DFT results

[r2SCAN+rVV10] polar o-phase (Pca21) Hf0.5Zr0.5O2 (011) film with 8 layers of metal ions and vacuum on both sides, polar axis: c, cation order: alternating Hf/Zr planes, cell: 1×2 (75 Å²), positive face: 3 F⁻ added per cell, negative face: 3 O replaced with F per cell (remark: not checked against measurements; includes the effect of the field from its faces' net charge): excess stress per face along the cell's 5.25 Å edge (positive if tensile) = -0.61 N/m, excess stress per face perpendicular to the cell's 5.25 Å edge (positive if tensile) = 3.81 N/m, magnitude of the shear excess stress per face along the cell's 5.25 Å edge = 0.32 N/m